DFT results

Q: What does GGA-PBEsol give for AlIn2N5Sc2 (R3m)?
A: The a-axis lattice constant is 3.163 Å, the lattice constant c is 38.67 Å, the mass density is 6.192 g cm⁻³, the ⟨d_NN⟩ is 2.214 Å, the min. In–1NN distance is 2.282 Å and the longest In bond length in the first coordination shell is 2.320 Å.

Q: What does GGA-PBE give for a sheet of Hf3ZrSe4Te4 (+1.5% biaxial strain in its plane)?
A: The ⟨d_NN⟩ is 2.763 Å, the z_max − z_min of the atomic positions is 3.308 Å, the min. Se–1NN distance is 2.682 Å and the longest Se bond length in the first coordination shell is 2.711 Å.